Calculated properties

formula, system, functional, remark, result
N at the coherent interface of Rh(111) with Ru(0001), "one solute atom per 0.75 nm², matched at 1:1 surface cells, rotated by 0°, Ru strained by -0.6% and -0.6%", r2SCAN, "not checked against measurements; an idealized interface, with no sites tried inside the Ru; the host has moments that may be an artifact; the conductor would break within itself first", interstitial-solute segregation energy to the Rh fracture surface from bulk rhodium (negative for favorable segregation) -2.22 eV
B at the fcc Rh Σ9 (114)[11̄0] symmetric tilt GB, one segregated atom for every 1.23 nm² of boundary, r2SCAN, not checked against measurements; the fracture surfaces are metastable; the host has moments that may be an artifact, "E_seg^FS (interstitial site in bulk Rh → most stable site on either fracture surface, negative = bound) -1.24 eV"
C dopant at the coincidence-site-lattice interface between Rh(111) and two stacked graphene sheets, "solute density one per 0.81 nm², 13:16 coincidence cell, 13.9° rotation, graphene strained by -1.6% and -1.6%", r2SCAN+rVV10, "not checked against measurements; an idealized interface, with no sites tried inside the graphene; the host has moments that may be an artifact; may not be fully relaxed", free-surface segregation energy from an interstitial site in bulk Rh (negative if bound) (solute on the graphene fracture surface) 5.41 eV